Simulation summary

Compound, System, Method, Remark, Result
Mn_4/m-HfO2(-111) (clean surface), "best structure from the search, no reaction with the substrate", rev-vdW-DF2, the same calculation in r2SCAN+rVV10 missed its lab check; rests on an intact structure that is metastable against reacting with the surface; its magnetic state differs between methods, "Eb/n relative to isolated adatoms (positive = attractive) 0.74 eV; reaction energy for cluster(N) → cluster(N−1) + isolated adatom, all adsorbed 1.52 eV"
a 6-atom Ti cluster on Ru(0001), "lowest form found, unreacted with the surface", PBEsol, "the same calculation in r2SCAN+rVV10 missed its lab check; a larger cell may hold a lower, longer shape", "Eb/n relative to isolated adatoms (positive = attractive) -0.20 eV; reaction energy for cluster(N) → cluster(N−1) + isolated adatom, all adsorbed -0.41 eV; E_form per atom (vs. bulk metal) -0.72 eV; per-atom atomization energy of the supported cluster, to free atoms and the bare surface 6.54 eV; fragmentation energy into adsorbed clusters of 4 and 2 atoms -0.60 eV; fragmentation energy into adsorbed clusters of 3 and 3 atoms -0.87 eV"